Simulation summary

| Compound | Symmetry | Case | Method | Remark | Result |
|---|---|---|---|---|---|
| polar orthorhombic Hf0.5Zr0.5O2 (space group 29) with cation-site La at 6.25% and compensating O vacancies on 1.56% of the O sublattice | - | coherently strained (001) film, -2% biaxial, disorder represented by one Hf15Zr15La2O63 quasirandom cell, single ferroelectric domain, 1-axis long, 3-axis parallel to the fluorite-referenced polarization | r2SCAN+rVV10 | not checked against measurements | e31 -1.84 C/m2; e32 -3.04 C/m2; e15 0.01 C/m2; e24 0.82 C/m2 |
| low-cristobalite SiO2 (101) facet terminated by single silanols at 4.9/nm² | - | Al atom (bonded to 3 C, and to O of the surface) of intact adsorbed Al(iBu)3, coverage = 0.61/nm2 | HSE06 ΔSCF on r2SCAN+rVV10 geometries | its lab check passed, but had no case like this; its calibration, in a metal, may not carry over | EB(Al 2p3/2) (adsorbate-free surface E_vac = 0, calibrated to one experimental line) 77.59 eV |
| reaction Mo(PhEt)2* → Mo(cyclo[C(CHCH3)CHCHCHCHCH])(PhEt)* + H* on Mo(110) precovered with 9.1 NH per nm² | - | 1.75 nm² cell, PhEt: ethylbenzene | r2SCAN+rVV10//rev-vdW-DF2 | the same calculation in rev-vdW-DF2 missed its lab check on clean surfaces' barriers; the layer rearranges into a higher form than its reference, and a lower one may exist; it binds differently on the clean surface | ΔETS relative to the clean surface (gas-phase reference for both) 1.38 eV |
| TaSi2 | P6222 | Mo on Ta's site at the stacking fault on (0001), with a shift of 1/6[2-1-10] | RPBE on r2SCAN geometries | not checked against measurements | E_seg at the site nearest the fault plane, negative for binding 0.044 eV; segregation energy at the lowest-energy site near the fault (negative = bound) -0.043 eV |
| reaction NH3* → NH2* + H* on Ru(0001) precovered with 1.3 chd per nm² | - | 1.59 nm² cell, chd: 1,3-cyclohexadiene | r2SCAN+rVV10//rev-vdW-DF2 | the same calculation in rev-vdW-DF2 missed its lab check on clean surfaces' barriers; the search may have missed a lower arrangement of the layer; the clean surface's cell may differ in width | ΔETS relative to the clean surface (gas-phase reference for both) 0.18 eV |
| decomposition of chemisorbed or physisorbed Ti(NH3)Br4 to surface-bound Ti(NH2)Br4 and H on N/Ti-terminated TiN(100) | - | - | r2SCAN+rVV10//rev-vdW-DF2 | the same calculation in rev-vdW-DF2 missed its lab check; a much lower path may exist | barrier height from the adsorbed reactant to the transition state 1.79 eV |
| the aqueous cleavage of the Si-O bond of SiF3-OSiH3 (a cluster model of SiO2) by water (helped by H3PO4) | - | 3 further explicit waters, etchant at 1 mol/L, associative path | ωB97M-V/SMD//B3LYP-D4 | this method missed its lab check; in ωB97M-V/SMD it lies below a neighboring minimum, so is no barrier from that side | Gibbs free energy change from the isolated reactants to the second transition state (hydrogen transfer) at 25 °C 17.0 kJ mol⁻¹; ΔG(separated reactants → H-transfer TS3) at 25 °C 26.2 kJ mol⁻¹ |
| gas-phase reaction Ge2H6 → GeH3 + GeH3 | - | - | a collision-limit estimate on PBE0-D3(BJ) | not checked against measurements | log10 of an upper bound on the high-pressure rate constant in s⁻¹ at 200 °C -13.6; log10 of an upper bound on the high-pressure rate constant in s⁻¹ at 300 °C -8.2; log10 of an upper bound on the high-pressure rate constant in s⁻¹ at 400 °C -4.4 |
| bare rutile TiO2(110) | - | ordered monolayer of the thiol C4H10S (R-SH → RS* + H*, R = butyl, H* on a surface anion), grafting density 2.61 molecules/nm², 1 per simulation cell | rev-vdW-DF2 | this kind of calculation missed its lab check; sensitive to the slab's thickness; such changes were mostly too negative | WF shift vs. uncoated substrate (flat-band vacuum-level step) -0.72 eV |
| SiF2I adsorbate on a Ni/Si-terminated NiSi(010) slab (bulk axes b < a < c) | - | - | rev-vdW-DF2 | - | q_Bader(ads) -0.33 e; adsorption-induced work function change at a coverage of one adsorbate per 1.16 nm² 0.07 eV; highest harmonic vibrational frequency of the adsorbate 871 cm-1 |
| am-InGaZnO4 with a surface OH concentration of 6.9 per nm² | - | surface Ga atom (bonded to 3 O, and to Cl of the adsorbate; 1.3 Å below the adsorbate-free surface's top heavy atom) beside reacted Si2Cl6 (split into Cl5Si2 (on O) and Cl (on Ga)), coverage = 0.86/nm2 | HSE06 ΔSCF on r2SCAN+rVV10 geometries | its lab check passed, but had no case like this; one small patch, and a learned potential made the glass; the surface is metastable, as it has a lower form; its calibration, in a metal, may not carry over; other products may be lower | EB(Ga 2p3/2) (adsorbate-free surface E_vac = 0, calibrated to one experimental line) 1122.60 eV |
| single gas-phase pair of neutral Br and Re atoms | - | lowest electronic state found, relative to the separated-atom limit | scalar-relativistic CCSD(T) | not checked against measurements | two-body interaction energy at 0.5 Å separation 3098.9 eV; two-body interaction energy at 0.6 Å separation 1618.5 eV; two-body interaction energy at 0.7 Å separation 906.8 eV; two-body interaction energy at 0.8 Å separation 542.1 eV; two-body interaction energy at 0.9 Å separation 336.4 eV; two-body interaction energy at 1 Å separation 213.0 eV |
| Si–H bond scission by OH⁻(aq) in the SiGe model cluster Si(GeH3)2(SiH3)–H | - | 3 extra explicit H2O, [etchant] = 1 M, associative alternative to the lowest pathway found | PBE0-D3(BJ)/SMD//B3LYP-D4 | this method missed its lab check | effective activation Gibbs energy at 25 °C (maximum rise above the lowest preceding minimum, reactants included) 83.0 kJ mol⁻¹ |
| pristine Co(0001) | - | O atom (bonded to Mo, and to 3 Co of the surface) of intact adsorbed MoO2Cl2, coverage = 1.19/nm2 | RPBE ΔSCF on r2SCAN+rVV10 geometries | its lab check passed, but had no case like this; partly dissociated, with a bond stretched by over 18%; at best metastable, as a reacted form is lower | O 1s core-level binding energy (CLBE, Fermi-level reference, aligned to one measured peak) 530.53 eV |
| amorphous In-Zn mixed oxide with a molar In-to-Zn ratio of 5:1 | - | In atom (neighbours O at 2.10, 2.15, 2.18 and 2.19 Å; nearest metal In at 3.15 Å; 2.02 Å from the defect) with the most spin in its sphere at an O vacancy (charge +1; the missing O was bonded to 3 In; nearest metals In at 2.0 Å, In at 2.0 Å, In at 2.3 Å, Zn at 3.4 Å and Zn at 3.5 Å) | LAK on r2SCAN geometries | not checked against measurements; a learned potential made the glass; it may ionize in a larger cell; the isotropic part lacks core polarization; this form is never the stable one in HSE06 | isotropic ¹¹⁵In HFCC 2920 MHz; principal value of A(¹¹⁵In) with the smallest magnitude 2850 MHz; ¹¹⁵In hyperfine interaction along the principal axis of second-strongest coupling 2855 MHz; largest-magnitude principal value of the ¹¹⁵In hyperfine tensor 3056 MHz |
| CuMg2 | Fddd | a < b < c | RPBE + Boltzmann transport | the same calculation in r2SCAN missed its lab check | a-axis phonon-limited resistivity at 373 K 6.92 μΩ·cm; ρph along the b axis at 373 K 8.24 μΩ·cm; c-axis phonon-limited resistivity at 373 K 9.48 μΩ·cm; direction-averaged phonon-limited resistivity at 373 K 8.08 μΩ·cm |